[hybrid DFT (HSE06)] rubidium indium sulfide (Rb3InS3) in C2/m, no. 12: calculated minimum direct band gap = 3.46 eV, calculated band gap with SOC = 3.41 eV
[hybrid DFT (HSE06)] TiGeO4 in Cmmm, no. 65: calculated minimum direct band gap = 2.90 eV, calculated band gap with SOC = 2.90 eV